Computed values

## gas-phase elimination of an atomic fluorine anion from AsFBr⁻ to leave AsBr
ωB97M-V//ωB97X-D3(BJ) results
remark: not checked against measurements; a ground state's spin is unsure
dissociation energy at 0 K: 2.56 eV

## beta-Ga2O3 (space group C2/m), Li on Ga's site, on the Ga site with 6 O neighbours at a mean 2.00 Å, net spin 1 μB at charge -1 and 0 μB at charge -2, in a metastable form at charge -1
DD-r2SCAN results
remark: such values missed their lab check
PL FWHM (0 K, electron capture, initial charge -1): 0.62 eV

## isolated W adatom on two pseudomorphic Ta layers grown on W(110)
transition-state theory on r2SCAN+rVV10 results
remark: not checked against measurements; the added element's arrangement is assumed
per-path rate constant for hopping in the lowest-barrier direction at 25 °C: 20 s⁻¹
per-path rate constant for hopping in the lowest-barrier direction at 100 °C: 3300 s⁻¹
per-path rate constant for hopping in the lowest-barrier direction at 250 °C: 1.1e+06 s⁻¹
per-path rate constant for hopping in the lowest-barrier direction at 400 °C: 2.8e+07 s⁻¹

## reaction Ti(CH3CH(CH3)O)3(NH2)* → Ti(CH3CH(CH3)O)3* + NH2* on N/Ti-terminated TiN(100)
r2SCAN+rVV10//rev-vdW-DF2 results
remark: the same calculation in rev-vdW-DF2 missed its lab check; the top lies below the separated reactants or products
activation energy (Ea) relative to the adsorbed reactant state: 1.80 eV

## clean Co(0001), ordered monolayer of the amine C18H39N (R-NH2 → RNH2*, R = octadecyl), molecular coverage 5.44 nm⁻², 2 per periodic cell
optB88-vdW on rev-vdW-DF2 geometries results
remark: not checked against measurements; uncertain by about 0.2 μB
m_spin(coated FM slab) − m_spin(uncoated FM slab): -0.2 μB per molecule

## interstitial oxygen in amorphous indium gallium zinc oxide (In:Ga:Zn = 2:1:1), at a site where it rests at charge 0 as a peroxide ion, with O bonded to In at 2.19 Å, In at 2.19 Å, and O bonded to Zn at 1.94 Å, Zn at 2.04 Å
HSE06 results
remark: a learned potential made the glass; not checked against measurements, and a related check on crystals missed; a single hole may be bound too weakly; one site in one model
U_eff: -1.07 eV

## BI₃_ads on copper (111)
optB88-vdW//rev-vdW-DF2 results
remark: the same calculation in rev-vdW-DF2 missed its lab check on binding energies; some starts fell apart, so it may be short-lived
adsorption free energy in the harmonic approximation at 200 °C and 10 Pa: -0.59 eV
adsorption free energy in the harmonic approximation at 300 °C and 10 Pa: -0.34 eV
adsorption free energy in the harmonic approximation at 400 °C and 10 Pa: -0.09 eV

## amorphous InGaZnO₄, O atom (neighbours Zn at 1.89 Å (which has 4 O), In at 2.14 Å (6 O), Zn at 2.20 Å (5 O), In at 2.21 Å (6 O)), undefected host, quenched structure no. 3, broadening width 1 eV, energies corrected to reproduce the experimental peak in ZnO
LAK with a full core hole on r2SCAN geometries results
remark: not checked against measurements; a learned potential made the glass
O K-edge absorption cross section at the 1st of 4 peaks: 0.86 Mb
peak absorption cross section at the oxygen K edge (2nd peak out of 4): 0.82 Mb
absolute height of the 3rd of 4 oxygen K-edge absorption peaks: 0.74 Mb
maximum cross-section of the 4th of 4 peaks in the O K-edge absorption spectrum: 0.59 Mb

## gaseous MoCp(CO)(NO), name: carbonyl(cyclopentadienyl)(nitrosyl)molybdenum
ωB97X-D3(BJ) results
shortest centre–ligand Mo–C bond distance: 1.971 Å
maximum Mo–C distance (central atom to ligand): 2.395 Å
internuclear separation R(Mo–N): 1.773 Å
∠(C–Mo–Cp_cent): 120 °
angle C-Mo-N: 92 °
Cg–Mo–N angle (Cg = Cp ring centroid): 125 °

## distorted cubic TaN(100) without adsorbates, O atom (bonded to H and C, and to Ta of the surface) of intact adsorbed MeOH, adsorption density 0.65 nm⁻²
RPBE ΔSCF on r2SCAN+rVV10 geometries results
remark: its lab check passed, but had no case like this; the thin slab distorts; the surface is metastable, as it has a lower form; the slab is probably too thin, so it may be 0.4 eV off
O 1s core-level binding energy (CLBE, Fermi-level reference, aligned to one measured peak): 534.50 eV

## CH₃NC(CH₃)O_ads on nickel (111)
optB88-vdW//rev-vdW-DF2 results
remark: the same calculation in rev-vdW-DF2 missed its lab check
formation energy referenced to gas-phase CH₄, NH₃, H₂O and H₂: 2.09 eV

## (2×1) Si(100) with one hydrogen atom chemisorbed on each atom of the surface dimers, etch step (*Si)2(*SiH)SiF + HF(g) → (*Si)2SiF2 + *SiH2 (HF breaking the Si-Si dimer bond; doped with P; P in place of a subsurface Si, two bonds from the site), lateral cell size: 1.18 nm²
r2SCAN+rVV10 results
remark: a state is metallic, and so sensitive to the k-mesh
change in outward dipole moment per cell from the initial surface to the transition state: 0.08 e Å
Hirshfeld (stockholder) charge of the reacting fluorine atom in the activated complex: -0.09 e
Hirshfeld (stockholder) charge of the reacting hydrogen atom in the activated complex: 0.10 e

## dried amorphous SiO2, with strained, exposed Si and 1.4 free OH per nm², reaction O-H* + PCl3 → O-PCl2* + HCl, 1.45 nm² cell
ωB97M-V//r2SCAN+rVV10 results
remark: not checked against measurements; one patch of a glass that a learned potential made; the slab has a lower form
E(adsorbed products) − E(separated reactants): -0.74 eV
ΔE_rxn (separated reactants → separated products): -0.53 eV
gaseous product desorption energy: 0.21 eV

## ruthenium (101̄5) substrate carrying an adsorbed layer of atomic nitrogen, periodic surface cell of 1.35 square nanometres
RPBE//rev-vdW-DF2 results
remark: the surface itself rearranges; lies above a mixture of thinner and denser layers in rev-vdW-DF2
average formation energy per adsorbed species at 17.7 per square nanometre, relative to N₂ in the gas phase: 0.58 eV

## a-In–Ga–Zn–O with cation ratio In:Ga:Zn = 1:3:6, O atom (neighbours Ga at 1.85 Å (which has 4 O), Ga at 1.85 Å (4 O), Zn at 2.02 Å (3 O); 3.46 Å from the defect) at an O vacancy (charge 0; the missing O was bonded to 1 Ga and 2 Zn; nearest metals Ga at 1.5 Å, Zn at 1.6 Å, Zn at 2.6 Å, Ga at 2.9 Å and Zn at 3.7 Å)
HSE06 on r2SCAN geometries results
remark: such values missed their lab check; a learned potential made the glass; includes a lasting rearrangement of the glass
oxygen-17 quadrupolar coupling C_Q: 4.56 MHz
electric field gradient asymmetry parameter: 0.74

## rocksalt-structured GaN with substitutional Yb at a cation fraction of 4.17%, unstressed, disorder represented by a single Ga₄₆Yb₂N₄₈ quasirandom cell
r²SCAN results
remark: the same calculation in HSE06 missed its lab check; 4f levels left out
theoretical band-gap energy (counting any defect levels): 1.03 eV

## WF₅⁻ + NCO dissociation channel of gas-phase WF₅(NCO)⁻
ωB97M-V//ωB97X-D3(BJ) results
remark: not checked against measurements; far from the other functionals
dissociation energy at 0 K: 4.65 eV

## SiBr₄ adsorbed on the clean α-Al₂O₃(0001) surface, molecular adsorption, coverage 0.73 nm⁻²
r2SCAN+rVV10 results
remark: not checked against measurements; at best metastable, as a reacted form is lower in r2SCAN+rVV10
adsorption energy E_ads (negative = exothermic): -0.81 eV

## LaMgCu₂ intermetallic (space group P6₃/mmc, No. 194), r²SCAN geometry
r²SCAN results
Fermi velocity averaged over the Fermi surface: 5.02 ×10⁵ m/s

## gas-phase reaction GeCl3(OEt) → GeCl3(OH) + C2H4
CCSD(T)//PBE0-D3(BJ) results
remark: not checked against measurements
molar enthalpy of reaction, Δ_rH_m, at 298 K: 59.0 kJ mol⁻¹

## wurtzite GaN with Be on 8.33% of the cation sites and O on 8.33% of the anion sites, σ = 0, Ga₄₄Be₄N₄₄O₄ SQS (one configuration), homogeneous P reversal, wurtzite → h-BN-like → inverted wurtzite
r²SCAN results
remark: the same calculation in r2SCAN+rVV10 missed its lab check; real films switch at far lower fields
Ec (intrinsic, max. path slope, forward): 36.1 MV/cm
intrinsic coercive field from max. dE/dP along the path, backward switching: 36.5 MV/cm

## gas-phase electron–ReOCl₂ collision process yielding the ReOCl⁺ fragment ion, a neutral Cl atom and 2 free electrons
CCSD(T)//ωB97X-D3(BJ) results
remark: not checked against measurements; some of this molecule's thresholds have a large triples correction
thermochemical onset at 0 K: 13.22 eV

## P63mc GaN containing 1.2×10²¹ cm⁻³ of O_N substitutional defects (2.78% of N sites), neutral dopants arranged periodically, fixed undoped r2SCAN cell, without spin-orbit interaction
TASK on r2SCAN geometries results
remark: not checked against measurements
Fermi-surface band velocity as a fraction of the undoped band's, corrected for folding by the dopant superlattice: 0.99
band-unfolding weight on the Fermi surface: 88 %
oxygen admixture in the band at the Fermi energy: 3.9 %
projected weight of the undoped band on the atom to be replaced, at the Fermi surface: 1.8 %

## GaAs (gallium arsenide), P-on-Ga substitution, charge state +1, 1 unpaired electron
HSE06 (partly with r2SCAN force constants) + T-matrix results
remark: not checked against measurements; the defect's scattering is probably a little low; a weak resonance can come from the cell's size; leaves out scattering by the defect's spin or reorientation; from a small supercell, whose images affect the defect strongly
phonon frequency at the scattering resonance: 1.3 THz

## gaseous BMe2(NHtBu), name: (tert-butylamino)dimethylborane
binary-encounter-Bethe (BEB) theory on Hartree-Fock orbitals with an ωB97M-V threshold results
remark: not checked against measurements
electron-impact ionisation rate coefficient for Maxwellian electrons at kT = 2 eV: 3.2e-16 m³/s
electron-impact ionisation rate coefficient for Maxwellian electrons at kT = 3 eV: 2.9e-15 m³/s
electron-impact ionisation rate coefficient for Maxwellian electrons at kT = 5 eV: 2.2e-14 m³/s
electron-impact ionisation rate coefficient for Maxwellian electrons at kT = 10 eV: 1.3e-13 m³/s

## amorphous In-Ga oxide (In:Ga = 1:1), In atom (bonded to 4 O at 2.02 to 2.09 Å), defect-free, quenched sample 1
HSE06 on r2SCAN geometries results
remark: such values missed their lab check, which had only other elements; a learned potential made the glass
nuclear quadrupole interaction constant C_Q(¹¹⁵In): 268 MHz

## gaseous GaH3
PBE0-D3(BJ) results
Ga-H bond length (central atom to ligand): 1.554 Å
IAO net atomic charge on the central gallium atom: 0.47 e
q_Bader(Ga), central atom: 1.18 e

## the gas-phase dissociative ionization e⁻ + B(OMe)3 → B(OMe)2 + OCH3⁺ (rearranged) + 2 e⁻
CCSD(T)//ωB97X-D3(BJ) results
remark: not checked against measurements
thermochemical onset at 0 K: 12.97 eV

## amorphous In-Ga-Zn oxide (In:Ga:Zn = 5:1:6), O atom (bonded to 2 In and 2 Zn; 2.91 Å from the defect) at interstitial H (charge -1; as H on metal; nearest metals Zn at 1.7 Å, Zn at 1.7 Å, Ga at 2.8 Å, Zn at 3.0 Å and In at 3.1 Å)
LAK on r2SCAN geometries results
remark: such values missed their lab check; a learned potential made the glass; usually not the lowest form at this charge
oxygen-17 quadrupolar coupling C_Q: 1.99 MHz

## zinc-blende CSi, Zr-on-C substitution, q = +2, Zr relaxed into a vacancy–Zr_i-like complex, phonon–electron scattering omitted, n_def = 1 × 10^20 cm^-3
HSE06 (partly with r2SCAN force constants) + T-matrix and Boltzmann transport results
remark: the same calculation in r2SCAN missed its lab check on dopants that give free carriers; the defect's scattering is probably a little low; may not be converged in the phonon mesh; from a small supercell, whose images affect the defect strongly
lattice thermal conductivity (LTC) at T = 200 K: 215 W m⁻¹ K⁻¹
lattice thermal conductivity (LTC) at T = 400 K: 130 W m⁻¹ K⁻¹
lattice thermal conductivity (LTC) at T = 600 K: 98.2 W m⁻¹ K⁻¹

## gaseous Te(SiMe3)2⁻, doublet, anion of: bis(trimethylsilyl)tellurium
ωB97X-D3(BJ) results
remark: the ion is at best metastable
E_ZPE: 6.040 eV

## isolated neutral B–Hg diatomic system, head-on approach along the lowest potential curve found, at the stated c.m. energy
scalar-relativistic r2SCAN results
remark: not checked against measurements
distance of closest approach at 1000 eV: 0.4311 Å
distance of closest approach at 3000 eV: 0.2816 Å